Formula & System & Theory & Remark & Result \\
\hline
a-SiO2 with 4.1 surface OH sites per nm² & gain peak (mostly the O-H stretch of hydrogen-bonded OH bonded to Si; the lower in wavenumber of 2 such) in the infrared difference spectrum (after less before, reacting groups only, field normal to the surface, 20 cm-1 line width) of the step O-H* + Si(nPr)(OMe)3 → O-Si(nPr)(OMe)2* + MeOH, cell area 1.5 nm² & r2SCAN+rVV10 & such values missed their lab check in r2SCAN+rVV10; one small patch, and a learned potential made the glass; the product may have lower forms & harmonic wavenumber 3410 cm⁻¹ \\
silicon & N at an interstitial site neighboring N at an interstitial site (N_i–N_i), charge 0, C2h symmetry, local vibrational mode: the 2nd highest of 8, shared by the defect's N and N & RPBE at r2SCAN's lattice & - & harmonic frequency calculated in the 64-atom host supercell with one k-point 952 cm⁻¹ \\